Relaxed structures from a DFT study of Nb (Im-3m); in shear on (112) along [11-1]

They can include metastable forms, forms that only their symmetry keeps from distorting, and reference structures, such as a clean host or a free molecule. Many lattices were held, and may come from another functional.

The crystal (Nb), relaxed in r2SCAN with its shear strain held at 1.4% and its other strains free:
{"group": "C2/m", "cell": {"a": 3.294, "b": 4.647, "c": 2.86, "beta": 124.57}, "sites": [["Nb", "2a", 0, 0, 0]]}

The crystal (Nb), relaxed in r2SCAN with its shear strain held at 3.5% and its other strains free:
{"group": "C2/m", "cell": {"a": 3.278, "b": 4.615, "c": 2.86, "beta": 123.56}, "sites": [["Nb", "2a", 0, 0, 0]]}

The crystal (Nb), relaxed in r2SCAN with its shear strain held at 7% and its other strains free:
{"group": "C2/m", "cell": {"a": 3.263, "b": 4.548, "c": 2.857, "beta": 121.72}, "sites": [["Nb", "2a", 0, 0, 0]]}

The crystal (Nb), relaxed in r2SCAN with its shear strain held at 10.5% and its other strains free:
{"group": "C2/m", "cell": {"a": 3.228, "b": 4.564, "c": 2.822, "beta": 119.68}, "sites": [["Nb", "2a", 0, 0, 0]]}

The crystal (Nb), relaxed in r2SCAN with its shear strain held at 5.25% and its other strains free:
{"group": "C2/m", "cell": {"a": 3.282, "b": 4.522, "c": 2.9, "beta": 123.09}, "sites": [["Nb", "2a", 0, 0, 0]]}

The crystal (Nb), relaxed in r2SCAN with its shear strain held at 6.12% and its other strains free:
{"group": "C2/m", "cell": {"a": 3.274, "b": 4.521, "c": 2.894, "beta": 122.62}, "sites": [["Nb", "2a", 0, 0, 0]]}

The crystal (Nb), relaxed in r2SCAN with its shear strain held at 8.75% and its other strains free:
{"group": "C2/m", "cell": {"a": 3.239, "b": 4.593, "c": 2.813, "beta": 120.4}, "sites": [["Nb", "2a", 0, 0, 0]]}

The crystal (Nb), relaxed in r2SCAN with its shear strain held at 4.37% and its other strains free:
{"group": "C2/m", "cell": {"a": 3.29, "b": 4.531, "c": 2.901, "beta": 123.51}, "sites": [["Nb", "2a", 0, 0, 0]]}

The crystal (Nb), relaxed in r2SCAN with its shear strain held at 14% and its other strains free:
{"group": "C2/m", "cell": {"a": 3.194, "b": 4.558, "c": 2.817, "beta": 118.02}, "sites": [["Nb", "2a", 0, 0, 0]]}

The crystal (Nb), relaxed in r2SCAN with its shear strain held at 17.5% and its other strains free:
{"group": "C2/m", "cell": {"a": 3.159, "b": 4.57, "c": 2.806, "beta": 116.28}, "sites": [["Nb", "2a", 0, 0, 0]]}

The crystal (Nb), relaxed in r2SCAN with its shear strain held at 21% and its other strains free:
{"group": "C2/m", "cell": {"a": 3.127, "b": 4.58, "c": 2.797, "beta": 114.53}, "sites": [["Nb", "2a", 0, 0, 0]]}

The crystal (Nb), relaxed in r2SCAN with its shear strain held at 24.5% and its other strains free:
{"group": "C2/m", "cell": {"a": 3.098, "b": 4.593, "c": 2.789, "beta": 112.76}, "sites": [["Nb", "2a", 0, 0, 0]]}

The crystal (Nb), relaxed in r2SCAN with its shear strain held at 28% and its other strains free:
{"group": "C2/m", "cell": {"a": 3.071, "b": 4.611, "c": 2.779, "beta": 110.94}, "sites": [["Nb", "2a", 0, 0, 0]]}

The crystal (Nb), relaxed in r2SCAN with its shear strain held at 31.5% and its other strains free:
{"group": "C2/m", "cell": {"a": 3.047, "b": 4.631, "c": 2.77, "beta": 109.1}, "sites": [["Nb", "2a", 0, 0, 0]]}

The crystal (Nb), relaxed in r2SCAN with its shear strain held at 35% and its other strains free:
{"group": "C2/m", "cell": {"a": 3.026, "b": 4.65, "c": 2.761, "beta": 107.24}, "sites": [["Nb", "2a", 0, 0, 0]]}

The crystal (Nb), relaxed in r2SCAN with its shear strain held at 38.5% and its other strains free:
{"group": "C2/m", "cell": {"a": 3.011, "b": 4.668, "c": 2.753, "beta": 105.35}, "sites": [["Nb", "2a", 0, 0, 0]]}

The crystal (Nb), relaxed in r2SCAN with its shear strain held at 45.5% and its other strains free:
{"group": "C2/m", "cell": {"a": 2.825, "b": 5.019, "c": 2.722, "beta": 102.0}, "sites": [["Nb", "2a", 0, 0, 0]]}

The crystal (Nb), relaxed in r2SCAN with its shear strain held at 43.75% and its other strains free:
{"group": "C2/m", "cell": {"a": 2.985, "b": 4.714, "c": 2.738, "beta": 102.48}, "sites": [["Nb", "2a", 0, 0, 0]]}

The crystal (Nb), relaxed in r2SCAN with its shear strain held at 42% and its other strains free:
{"group": "C2/m", "cell": {"a": 2.992, "b": 4.701, "c": 2.741, "beta": 103.43}, "sites": [["Nb", "2a", 0, 0, 0]]}

The crystal (Nb), relaxed in r2SCAN with its shear strain held at 7.88% and its other strains free:
{"group": "C2/m", "cell": {"a": 3.235, "b": 4.637, "c": 2.797, "beta": 120.71}, "sites": [["Nb", "2a", 0, 0, 0]]}

The crystal (Nb), relaxed in r2SCAN with its shear strain held at 8.32% and its other strains free:
{"group": "C2/m", "cell": {"a": 3.232, "b": 4.63, "c": 2.799, "beta": 120.52}, "sites": [["Nb", "2a", 0, 0, 0]]}

The crystal (Nb), relaxed in PBEsol with its shear strain held at 1.4% and its other strains free:
{"group": "C2/m", "cell": {"a": 3.26, "b": 4.608, "c": 2.833, "beta": 124.61}, "sites": [["Nb", "2a", 0, 0, 0]]}

The crystal (Nb), relaxed in PBEsol with its shear strain held at 3.5% and its other strains free:
{"group": "C2/m", "cell": {"a": 3.244, "b": 4.578, "c": 2.834, "beta": 123.61}, "sites": [["Nb", "2a", 0, 0, 0]]}

The crystal (Nb), relaxed in PBEsol with its shear strain held at 7% and its other strains free:
{"group": "C2/m", "cell": {"a": 3.214, "b": 4.577, "c": 2.791, "beta": 121.38}, "sites": [["Nb", "2a", 0, 0, 0]]}

The crystal (Nb), relaxed in PBEsol with its shear strain held at 10.5% and its other strains free:
{"group": "C2/m", "cell": {"a": 3.188, "b": 4.541, "c": 2.794, "beta": 119.75}, "sites": [["Nb", "2a", 0, 0, 0]]}

The crystal (Nb), relaxed in PBEsol with its shear strain held at 14% and its other strains free:
{"group": "C2/m", "cell": {"a": 3.156, "b": 4.53, "c": 2.79, "beta": 118.09}, "sites": [["Nb", "2a", 0, 0, 0]]}

The crystal (Nb), relaxed in PBEsol with its shear strain held at 17.5% and its other strains free:
{"group": "C2/m", "cell": {"a": 3.122, "b": 4.538, "c": 2.78, "beta": 116.35}, "sites": [["Nb", "2a", 0, 0, 0]]}

The crystal (Nb), relaxed in PBEsol with its shear strain held at 21% and its other strains free:
{"group": "C2/m", "cell": {"a": 3.09, "b": 4.548, "c": 2.773, "beta": 114.62}, "sites": [["Nb", "2a", 0, 0, 0]]}

The crystal (Nb), relaxed in PBEsol with its shear strain held at 24.5% and its other strains free:
{"group": "C2/m", "cell": {"a": 3.061, "b": 4.56, "c": 2.766, "beta": 112.86}, "sites": [["Nb", "2a", 0, 0, 0]]}

The crystal (Nb), relaxed in PBEsol with its shear strain held at 28% and its other strains free:
{"group": "C2/m", "cell": {"a": 3.034, "b": 4.575, "c": 2.757, "beta": 111.05}, "sites": [["Nb", "2a", 0, 0, 0]]}

The crystal (Nb), relaxed in PBEsol with its shear strain held at 31.5% and its other strains free:
{"group": "C2/m", "cell": {"a": 3.01, "b": 4.596, "c": 2.747, "beta": 109.2}, "sites": [["Nb", "2a", 0, 0, 0]]}

The crystal (Nb), relaxed in PBEsol with its shear strain held at 35% and its other strains free:
{"group": "C2/m", "cell": {"a": 2.987, "b": 4.619, "c": 2.738, "beta": 107.33}, "sites": [["Nb", "2a", 0, 0, 0]]}

The crystal (Nb), relaxed in PBEsol with its shear strain held at 38.5% and its other strains free:
{"group": "C2/m", "cell": {"a": 2.972, "b": 4.635, "c": 2.73, "beta": 105.44}, "sites": [["Nb", "2a", 0, 0, 0]]}

The crystal (Nb), relaxed in PBEsol with its shear strain held at 45.5% and its other strains free:
{"group": "C2/m", "cell": {"a": 2.95, "b": 4.673, "c": 2.715, "beta": 101.62}, "sites": [["Nb", "2a", 0, 0, 0]]}

The crystal (Nb), relaxed in PBEsol with its shear strain held at 42% and its other strains free:
{"group": "C2/m", "cell": {"a": 2.958, "b": 4.654, "c": 2.723, "beta": 103.55}, "sites": [["Nb", "2a", 0, 0, 0]]}

The crystal (Nb), relaxed in RPBE with its shear strain held at 1.4% and its other strains free:
{"group": "C2/m", "cell": {"a": 3.316, "b": 4.69, "c": 2.883, "beta": 124.61}, "sites": [["Nb", "2a", 0, 0, 0]]}

The crystal (Nb), relaxed in RPBE with its shear strain held at 3.5% and its other strains free:
{"group": "C2/m", "cell": {"a": 3.296, "b": 4.669, "c": 2.88, "beta": 123.62}, "sites": [["Nb", "2a", 0, 0, 0]]}

The crystal (Nb), relaxed in RPBE with its shear strain held at 7% and its other strains free:
{"group": "C2/m", "cell": {"a": 3.259, "b": 4.687, "c": 2.833, "beta": 121.41}, "sites": [["Nb", "2a", 0, 0, 0]]}

The crystal (Nb), relaxed in RPBE with its shear strain held at 10.5% and its other strains free:
{"group": "C2/m", "cell": {"a": 3.231, "b": 4.646, "c": 2.84, "beta": 119.84}, "sites": [["Nb", "2a", 0, 0, 0]]}

The crystal (Nb), relaxed in RPBE with its shear strain held at 14% and its other strains free:
{"group": "C2/m", "cell": {"a": 3.203, "b": 4.626, "c": 2.838, "beta": 118.16}, "sites": [["Nb", "2a", 0, 0, 0]]}

The crystal (Nb), relaxed in RPBE with its shear strain held at 17.5% and its other strains free:
{"group": "C2/m", "cell": {"a": 3.171, "b": 4.629, "c": 2.83, "beta": 116.42}, "sites": [["Nb", "2a", 0, 0, 0]]}

The crystal (Nb), relaxed in RPBE with its shear strain held at 21% and its other strains free:
{"group": "C2/m", "cell": {"a": 3.139, "b": 4.64, "c": 2.821, "beta": 114.67}, "sites": [["Nb", "2a", 0, 0, 0]]}

The crystal (Nb), relaxed in RPBE with its shear strain held at 24.5% and its other strains free:
{"group": "C2/m", "cell": {"a": 3.11, "b": 4.65, "c": 2.814, "beta": 112.89}, "sites": [["Nb", "2a", 0, 0, 0]]}

The crystal (Nb), relaxed in RPBE with its shear strain held at 28% and its other strains free:
{"group": "C2/m", "cell": {"a": 3.084, "b": 4.665, "c": 2.806, "beta": 111.09}, "sites": [["Nb", "2a", 0, 0, 0]]}

The crystal (Nb), relaxed in RPBE with its shear strain held at 31.5% and its other strains free:
{"group": "C2/m", "cell": {"a": 3.059, "b": 4.688, "c": 2.795, "beta": 109.22}, "sites": [["Nb", "2a", 0, 0, 0]]}

The crystal (Nb), relaxed in RPBE with its shear strain held at 35% and its other strains free:
{"group": "C2/m", "cell": {"a": 3.037, "b": 4.709, "c": 2.788, "beta": 107.38}, "sites": [["Nb", "2a", 0, 0, 0]]}

The crystal (Nb), relaxed in RPBE with its shear strain held at 38.5% and its other strains free:
{"group": "C2/m", "cell": {"a": 3.02, "b": 4.731, "c": 2.778, "beta": 105.47}, "sites": [["Nb", "2a", 0, 0, 0]]}

The crystal (Nb), relaxed in RPBE with its shear strain held at 45.5% and its other strains free:
{"group": "C2/m", "cell": {"a": 2.779, "b": 5.166, "c": 2.759, "beta": 102.53}, "sites": [["Nb", "2a", 0, 0, 0]]}

The crystal (Nb), relaxed in RPBE with its shear strain held at 43.75% and its other strains free:
{"group": "C2/m", "cell": {"a": 2.848, "b": 5.055, "c": 2.753, "beta": 103.12}, "sites": [["Nb", "2a", 0, 0, 0]]}

The crystal (Nb), relaxed in RPBE with its shear strain held at 42.87% and its other strains free:
{"group": "C2/m", "cell": {"a": 2.999, "b": 4.768, "c": 2.766, "beta": 103.08}, "sites": [["Nb", "2a", 0, 0, 0]]}

The crystal (Nb), relaxed in RPBE with its shear strain held at 42% and its other strains free:
{"group": "C2/m", "cell": {"a": 3.0, "b": 4.765, "c": 2.768, "beta": 103.56}, "sites": [["Nb", "2a", 0, 0, 0]]}
